First-principles data

CsZnAs [P63/mmc] by GGA-PBE => heat of formation -0.4 eV/atom
KMgAlP2 [Cmme] by LAK => heat of formation -0.8 eV/atom
Sc2Ni2Ge [P4/mbm] by r²SCAN => heat of formation -0.6 eV/atom
ordered CuAs0.5P1.5 [P-1] by HSE => theoretical electronic band gap 1.3 eV